GFN1-xTB (tight binding) run on InGa5Sc2N8 (space group P-42m), +1% uniaxial strain along [001] finished: atomic volume = 12.0 Å³ per atom
DFT (PBE) run on ScNbO4 (space group P-4m2) finished: atomic volume = 10.8 Å³ per atom
DFT (PBEsol) run on monoclinic ScGa3O6 (space group Cm), ε_biax = +2% in the (001) plane finished: atomic volume = 11.5 Å³ per atom
MACE-MPA-0 (machine-learned potential) run on trigonal PdNiIn3 (space group P3m1), uniaxial strain ε = +0.75% along [11-20] finished: atomic volume = 19.5 Å³ per atom